| Formula | Space group | System | Functional | Remark | top zone-centre optical mode [cm⁻¹] |
|---|---|---|---|---|---|
| GeSi$_5$ | Imm2, no. 44 | at 4 GPa | r2SCAN | without LO-TO splitting | 531 |
| Tl$_2$SnMg$_2$Te$_4$ | C2/m, no. 12 | - | HSE06 | without LO-TO splitting | 276 |
| MgPtPd$_2$ | P4/mmm, no. 123 | -2% biaxial strain in the (001) plane | HSE06 | without LO-TO splitting | 264 |
| PdPtIn2 | Fm-3m | - | r2SCAN | without LO-TO splitting | 145 |
| TiSnTaS$_6$ | P3m1, no. 156 | - | rVV10 | without LO-TO splitting | 363 |
| NaCaLaBr$_6$ | P3, no. 143 | - | HISS | without LO-TO splitting | 151 |
| MgFeF$_6$ | R$\bar{3}$, no. 148 | +0.8% biaxial strain in the (0001) plane | r2SCAN | without LO-TO splitting | 616 |
| SrAuCuSi$_2$ | I$\bar{4}$m2, no. 119 | - | PET-OMAD-S (machine-learned potential) | without LO-TO splitting | 371 |
| Nb$_2$PtAl$_3$ | Cmmm, no. 65 | +2% biaxial strain in the (001) plane | BEEF-vdW | without LO-TO splitting | 333 |
| tritin tetranitride | R$\bar{3}$m, no. 166 | - | AM05 | without LO-TO splitting | 630 |
| LaYPtPd | Amm2, no. 38 | - | PBEsol | without LO-TO splitting | 154 |
| CsInS$_2$ | I$\bar{4}$m2, no. 119 | - | HSE06 | without LO-TO splitting | 288 |
| Ba$_4$Pt | P2/m, no. 10 | - | PET-OMat-S (machine-learned potential) | without LO-TO splitting | 101 |
| LiPtIn$_2$ | Fm$\bar{3}$m, no. 225 | - | HSE06 | without LO-TO splitting | 311 |
| CuAl2-type Ta$_2$Ni | - | - | EAM (force field) | without LO-TO splitting | 301 |
| Ca2Y4SO7 | R3m | on the lattice of Ca2In4SO7 | r2SCAN | without LO-TO splitting | 600 |